Calculated properties

1. L12 Ni3Co: r2SCAN (remark: doubtful: the cells may be in different spin or electronic states, so their differences needn't come from the stated change) atomic volume 11 Å^3/atom
2. AgBS2 [Cc], at 4 GPa: WC atomic volume 17 Å^3/atom